First-principles data

monoclinic ZrO2 (P21/c), C on O's site, threefold O site, charge -2, no free-carrier scattering, 1e20 defects/cm³, axes a < b < c by HSE06 (partly with r2SCAN force constants) + T-matrix and Boltzmann transport (remark: the same calculation in r2SCAN missed its lab check on dopants that give free carriers; the defect's scattering is probably a little low; the host's anharmonic force constants fit less well than usual) => κph (∥ a, 300 K) 9.27 W/m-K, b-axis lattice thermal conductivity κ_lat at 300 K 10.1 W/m-K, κ_lat normal to the ab plane at 300 K 8.06 W/m-K
amorphous Ga-Zn-O with Ga:Zn = 2:1, O atom (bonded to 2 Ga and 1 Zn; 3.14 Å from the defect) at an O vacancy holding one H (charge -1; as H on metal; the missing O was bonded to 2 Ga and 1 Zn; nearest metals Ga at 1.7 Å, Zn at 2.0 Å, Ga at 2.5 Å, Zn at 3.0 Å and Ga at 3.1 Å) by LAK on r2SCAN geometries (remark: such values missed their lab check; a learned potential made the glass; metals trap two of the electrons) => ¹⁷O C_Q 5.01 MHz
(0001) surface of α-Al₂O₃, hydroxylated with 15.3 bridging OH per nm², reaction O-H* + Si(OMe)4 → O-Si(OMe)3* + MeOH (first ligand exchange), slab area 1.37 nm² per cell by r2SCAN+rVV10 => ZPE contribution to Ea (from the adsorbed state) -0.13 eV, ΔZPE (separated reactants → transition state) -0.12 eV, ΔZPE_ads (pre-reaction state) 0.01 eV, ZPE contribution to ΔE_rxn (separated products relative to separated reactants) -0.06 eV
Si₂H₆* → 2 SiH₃* on Si-terminated NiSi₂(111) with 15.6 nm⁻² of preadsorbed Ni, cell cross-section 1.15 nm^2 by optB88-vdW//rev-vdW-DF2 (remark: the same calculation in rev-vdW-DF2 missed its lab check on clean surfaces' barriers; the surface itself rearranges; it binds differently on the clean surface) => ETS(covered) − ETS(clean), both relative to the gas phase -2.23 eV
clean monoclinic HfO₂(001), ordered monolayer of the carboxylic acid C13H23F3O2 (R-COOH → RCOO* + H*, R = 12,12,12-trifluorododecyl, H* on a surface anion), surface density 2.53 molecules per nm², 2 in each cell by r2SCAN+rVV10 on rev-vdW-DF2 geometries (remark: this kind of calculation missed its lab check; such changes were mostly too negative; the surface may rebuild to a lower form; includes a rearrangement of the surface) => vacuum level shift ΔE_vac on coating, excluding band bending -0.65 eV
pristine rhodium (111) substrate, surface Rh atom (bonded to 9 Rh, and to Cl and Mo of the adsorbate; 0.2 Å above the adsorbate-free surface's top heavy atom; one of 2 alike) beside intact adsorbed MoCl5, at a coverage of 1.01/nm² by r2SCAN+rVV10 (remark: includes a rearrangement of the slab) => length of the shortest rhodium–rhodium bond 2.66 Å, maximum Rh–Rh bond length 2.78 Å, substrate–adsorbate bond distance d(Rh–Cl) 2.36 Å, substrate–adsorbate bond distance d(Rh–Mo) 2.84 Å
conversion of surface-bound CH₃CH₂OH to surface-bound CH₃CH₂O and one H adatom on Ru(0001) with acac preadsorbed at an areal density of 2.5 nm⁻², 1.59 nm² cell, acac: acetylacetonate by RPBE//rev-vdW-DF2 (remark: an adsorbed state may be short-lived; the barrier may be too high, as the path starts above the reactants' lowest state) => reverse reaction barrier with respect to separately adsorbed products 1.17 eV
amorphous Ga-Zn-O with Ga:Zn = 1:2, O atom (bonded to 2 Ga and 1 Zn at 1.83 to 2.11 Å), melt-quench model no. 5, without defects by r2SCAN (remark: such values missed their lab check; a learned potential made the glass) => ¹⁷O C_Q 4.65 MHz, electric field gradient asymmetry parameter 0.58
gas-phase reaction Ta(SiH3)F4 → TaF4 + SiH3 by a collision-limit estimate on PBE0-D3(BJ) (remark: not checked against measurements) => log10 of the upper-bound first-order rate constant (s⁻¹) in the high-pressure limit at 200 °C -6.3, log10 of the upper-bound first-order rate constant (s⁻¹) in the high-pressure limit at 300 °C -2.1, log10 of the upper-bound first-order rate constant (s⁻¹) in the high-pressure limit at 400 °C 0.9
amorphous Ga-Zn-O with Ga:Zn = 1:1, O atom (neighbours Ga at 1.85 Å (which has 4 O), Ga at 2.00 Å (6 O), Zn at 2.04 Å (4 O), Zn at 2.18 Å (3 O); 2.87 Å from the defect) at an O vacancy (charge 0; the missing O was bonded to 1 Ga and 2 Zn; nearest metals Zn at 1.4 Å, Ga at 1.7 Å, Zn at 1.9 Å, Ga at 3.1 Å and Ga at 3.4 Å), broadened by 1 eV, energy scale aligned to the experimental peak of ZnO by r2SCAN with half a core hole (remark: such values missed their lab check; a learned potential made the glass) => E_onset (O K-edge, σ = 0.25 Mb) 532.68 eV, O K-edge XAS centroid (528–548 eV) 538.93 eV, O K-edge XAS peak position (1st of 2 peaks) 535.4 eV, O K-edge XAS peak position (peak 2 of 2) 540.0 eV
aqueous cleavage of the Si-O bond of Si(OH)3-OB(OH)3⁻ (a cluster model of borosilicate glass) by two HF, 3 more waters included explicitly, 1 mol dm⁻³ etchant with its components already associated, proceeds associatively by PBE0-D3(BJ)/SMD//B3LYP-D4 (remark: this method missed its lab check) => Gibbs free energy of the reactant complex relative to the separated reactants at 25 °C -16.5 kJ/mol, first transition-state free energy referenced to the reactants at infinite separation (silicon–fluorine bond formation, 25 °C) 32.8 kJ/mol, Gibbs free energy of the first intermediate (adduct) relative to the separated reactants at 25 °C 26.5 kJ/mol, free energy of the hydrogen-transfer transition state TS2 with respect to the isolated reactants at 25 °C 51.7 kJ/mol, ΔG(IM2) relative to isolated reactants (adduct, T = 25 °C) 3.0 kJ/mol, TS3 free energy vs. free reactants (Si-O bond rupture, 25 °C) 12.8 kJ/mol
gaseous Y(vinyl)3, name: trivinylyttrium by ωB97M-V without VV10//ωB97X-D3(BJ) (remark: not checked against measurements) => electronic contribution to the mean static polarizability 16.6 Å3
silicon (001) (clean, 2x1 reconstruction), band of the rock of CH3 bonded to Ge (mixed with the scissor of GeH2 bonded to C and Si; the higher in wavenumber of 2 such; one mode per cell) at the reacting site after the step GeH3CH3(g) → GeH2CH3* + H* (at the two atoms of one dimer (bare Si and bare Si)), supercell cross-section 2.4 nm² by PBEsol (remark: not checked against measurements; the product may have lower forms; rough, from few k-points) => IIR per cell (in-plane, x + y) 43 km/mol
interstitial H in amorphous In-Si oxide (In:Si = 14:1), 152-atom sample no. 6, Fermi level at the conduction band minimum, against ½H2 by DD-PBE0 (remark: a learned potential made the glass; the activation energy is too high, to judge by measurements on In-Ga-Zn oxides) => sum of the lowest formation energy and the long-range migration barrier, charge +1 0.05 eV
BAs (F-43m), under a constant hydrostatic pressure of 8 GPa, in tension along [100], other stresses relaxed, stress and strain counted from the hydrostatic state by r2SCAN => bond distance r_B–As (bond with the largest elongation, ε_tensile = 12.5%) 2.101 Å, bond distance r_B–As (bond with the largest elongation, ε_tensile = 15%) 2.118 Å, bond distance r_B–As (bond with the largest elongation, ε_tensile = 17.5%) 2.135 Å, bond distance r_B–As (bond with the largest elongation, ε_tensile = 20%) 2.154 Å, bond distance r_B–As (bond with the largest elongation, ε_tensile = 22.5%) 2.172 Å, bond distance r_B–As (bond with the largest elongation, ε_tensile = 25%) 2.192 Å
In-Ga-Zn oxide (amorphous, 3:2:1 metal atomic ratio), O atom (of a hydroxyl; neighbours Ga at 1.88 Å (which has 4 O), Zn at 2.07 Å (5 O); H at 0.969 Å; 0.97 Å from the defect) at interstitial H (charge +1; as a hydroxyl; nearest metals Ga at 2.4 Å, Zn at 2.5 Å, Ga at 2.8 Å, Zn at 2.9 Å and Ga at 3.1 Å) by r2SCAN with a full core hole (remark: such values missed their lab check; a learned potential made the glass) => O K-edge XAS onset shift vs. the same atom in the defect-free structure 1.19 eV, centre-of-gravity shift of the O K-edge absorption spectrum with respect to the same atom in the defect-free cell 0.51 eV